Computed values

crystal, space group, system, method, remark, ΔH_f [eV per atom]
Co6RuNi, No. 25, -, DFT (PBEsol), -, 0.06
CdHg3S2TeSe, No. 44, "Imm2 site ordering, fraction of unlike pairs = 100%", GAM, doubtful: it includes the strain energy of another functional's geometry, -0.08